* R-type GaSe bilayer shifted halfway from AbbA BccB to AbbA CaaC stacking, biaxially strained by +4%, stacking written from the bottom layer up, anion sites capitalized: rev-vdW-DF2 (remark: not checked against measurements; sensitive to the choice of valence shells) relative stacking energy (AbbA BccB set to zero) 18.45 meV per unit cell, vdW gap d_vdW (atomic plane to atomic plane) 3.262 Å
* a bilayer of GaSe-type Ga2SSe (Se-Ga-Ga-S from the bottom) on GaS in AbbA AbbA stacking, sites lettered from the bottom, anions in capitals, strained to a common lattice: rev-vdW-DF2 (remark: not checked against measurements; sensitive to the choice of valence shells) relative stacking energy (AbbA BccB set to zero) 59.20 meV per unit cell, vdW gap d_vdW (atomic plane to atomic plane) 3.801 Å